DFT results

- Sc5CO5 (C2/m): DFT-r2SCAN bulk elastic modulus 171 GPa
- tetragonal Ti2WSi2 (P4/mbm, tetragonal), (221) surface plane: DFT-PBEsol surface formation energy 2.54 J m⁻²
- tetragonal CaPt2Zn4 (I4/mmm, tetragonal): DFT-r2SCAN formation energy from the elements -0.54 eV atom⁻¹
- cubic La3Pd6Al2 (Im-3m, cubic): DFT-r2SCAN shear modulus 37 GPa, Young modulus 97 GPa
- C40 NbSi2 (P6222, hexagonal), (10-10) surface plane: DFT (LDA) E_vac − EF 4.15 eV; vs experiment: NbSi2 (P6222): work function = 4.34 eV
- hexagonal LaAg2Al3 (P6/mmm, hexagonal): DFT-r2SCAN average volume per atom 19.9 Å3/atom
- BaGaBi2 (C2/c): r2SCAN+rVV10 computed Eg 0.00 eV
- orthorhombic CoAl4 (Cmmm, orthorhombic), O_i: DFT-r2SCAN (remark: with a doubt in its output) binding energy of a single interstitial O atom 3.64 eV
- rhombohedral PbGeO3 (R-3, rhombohedral), (01-12) surface plane: DFT-r2SCAN (remark: perhaps lowered by a distortion) surface formation energy 0.36 J m⁻²
- NiCo2S4 (Fd-3m): r2SCAN+rVV10 (remark: with most of the surface rearranged) crystal elongation from the Wulff construction 1, flatness of the Wulff construction 1, surface area fraction of the dominant form on the equilibrium crystal shape 53 %, area-weighted mean surface energy from the Wulff construction 1.183 J m⁻², E_form (5 nm NP) -0.431 eV atom⁻¹, sphericity of the Wulff shape 0.94
- zincblende CaTe: DFT-HSE06 magnetic moment 0.00 μ_B/atom
- Ag2MnGeTe4 (I-42m): DFT-r2SCAN shear modulus 14 GPa, Young modulus 38 GPa
- orthorhombic AgC3ON3 (Pbca, orthorhombic): r2SCAN+rVV10 depth of the hole polaron level 0.44 eV, self-trapping energy of the hole polaron 0.148 eV
- Mg2SiSe4 (Pnma), neutral Se vacancy: r2SCAN+rVV10 vacancy-induced Δμ_tot 0.00 Bohr magnetons
- zincblende InSb (F-43m, cubic), (110) surface plane: DFT-r2SCAN ionization potential 4.73 eV; vs experiment: ionisation energy = 4.77 eV (single crystal, (110) face, photoelectric threshold)
- Ba3V2O8 (R-3m): r2SCAN+rVV10 magnetic moment 0.00 μ_B/atom
- Mn16Si15O45(CO3) (P1): r2SCAN+U bulk elastic modulus 79 GPa
- orthorhombic NbW5 (Cmmm, orthorhombic), slab: large: RPBE (remark: +0.57 eV on another face) RPBE-calculated carbon adsorption energy ΔE_C* 0.91 eV
- rhombohedral Zr2CTe (R3m, rhombohedral): DFT-r2SCAN average volume per atom 18.2 Å3/atom
- monoclinic K2B2Se7 (C2/c, monoclinic), (11-1) surface plane: DFT-r2SCAN surface formation energy 0.13 J m⁻²
- orthorhombic MgCd2MnTe4 (Pmm2, orthorhombic): DFT-r2SCAN maximum local magnetic moment 4.40 Bohr magnetons, Js 0.00 T, energy of the lowest non-ferromagnetic order relative to the ferromagnetic state -25 meV per magnetic atom
- hexagonal WMo3Se8 (P-6m2, hexagonal), Ta_W: the study of a defect (r2SCAN+rVV10, against HSE06's band edges) defect formation energy at mid-gap under the most favorable growth conditions -0.28 eV
- tetragonal CdZnGa4S8 (P-4, tetragonal), (102) surface plane: r2SCAN+rVV10 surface formation energy 0.75 J m⁻²
- tetragonal Zr2ReIn (P4/mmm, tetragonal): DFT-r2SCAN D_calc 10.03 g/cm³, energy above the lowest-energy combination of other phases 15 meV/atom, atomization energy per atom 5.72 eV atom⁻¹, DOS at EF 0.26 per eV per atom